First-principles data

According to r2SCAN+SOC, InF2 in C2/c has an intrinsic S(900 K) along the σ_max axis of 20 uV/K, a zero-doping Seebeck coefficient at 900 K in the second most conductive principal direction of -313 uV/K and a Seebeck coefficient α without doping (third most conductive axis, T = 900 K) of -861 uV/K.
At the DFT-HSE06 level, K3NbO8 in I-42m shows an optical permittivity ε_opt of 2.57, a n of 1.60, a birefringence Δn of 0.010, a sub-gap reflectivity R of 0.054 and an electronic polarizability of 14.8 Å³ per formula unit.
At the DFT-r2SCAN level, Ga3PdSr in Cmcm shows a pressure dependence ∂ν_i/∂P of the highest-frequency vibration of 6.3 cm-1/GPa, a mode Grüneisen parameter of the highest-frequency phonon of 2.19, a minimum phonon Gruneisen parameter with a low-frequency cutoff of 50 cm-1 of 0.7 and a bulk modulus of elasticity of 73 GPa.
At the HSE06+SOC level, electron transport in Cd2HgTe3 in Cc shows a (S²σ/τ)_max at T = 300 K of 0.96 ×10¹⁰ W/(m K² s), a (S²σ/τ)_max at T = 600 K of 2.6 ×10¹⁰ W/(m K² s) and a (S²σ/τ)_max at T = 900 K of 4.8 ×10¹⁰ W/(m K² s).
According to DFT-r2SCAN, Zn3SmP3 in P6_3/mmc (remark: 4f levels left out) has an energy above the convex hull of 0.0 meV atom⁻¹ and a mass density of 5.29 g cm⁻³.
According to r2SCAN+rVV10 and r2SCAN, La5InSe8 in I-4 has an elastic constant C16 of 6.3 GPa.
At the r2SCAN+rVV10 level, SmNa3Br6 in R-3 shows a one-dimensional rms displacement of Na atoms at 0 K of 0.077 angstrom, a one-dimensional rms displacement of Sm atoms at 0 K of 0.041 angstrom and a one-dimensional rms displacement of Br atoms at 0 K of 0.057 angstrom.
At the r2SCAN+U level, Fe3Ba2O8 in P-1 shows a mean phonon frequency ⟨ω⟩ for Ba atoms of 100 cm^-1, a mean phonon frequency ⟨ω⟩ for Fe atoms of 290 cm^-1 and a mean phonon frequency ⟨ω⟩ for O atoms of 402 cm^-1.